When rhombohedral CsICl$_2$ (10-11)/tetragonal CuInSe$_2$ (101), coincidence cell 2 is calculated with r²SCAN+rVV10, the work of separation is 0.612 J/m², the shortest distance across is 2.17 Å and the interface dipole is 1.30 eV. We ran r²SCAN+rVV10 on I-42m Cu2CdGeTe4(001) on P4/nmm BaZrN2(001) and found that its work of separation is 1.11 J/m², its shortest distance across is 1.89 Å and its interface dipole is 2.11 eV. We ran derived from HSE06 and from an estimate of the branch point (r²SCAN+rVV10) on CuPt-ordered Ga$_2$AsP and found that its shifted height of the branch point above the conduction-band bottom is -1.474 eV. We ran r²SCAN+rVV10 with HSE06 band edges on cubic Pt (100) on an orthorhombic SrHfO$_3$ (010) substrate (remark: this method failed a lab check: a barrier's change between two metals on one substrate) and found that its electron barrier is 3.23 eV and its hole barrier is 2.51 eV.